Computed values

* hydroxylated (0001) surface of wurtzite ZnO with 5.6 bridging OH groups per nm², surface O atom (bonded to 2 Zn, and to Sn of the adsorbate; 0.2 Å above the adsorbate-free surface's top heavy atom) beside the adsorbed product of the step O-H* + SnMe(NMe2)3 → O-SnMe(NMe2)2* + HNMe2, coverage 0.92 per nm²: r2SCAN ΔSCF on r2SCAN+rVV10 geometries (remark: its lab check passed, but had no case like this; the slab has an unscreened polarization field; the product may have lower forms) relaxation contribution to the O 1s chemical shift with respect to the substrate peak -0.07 eV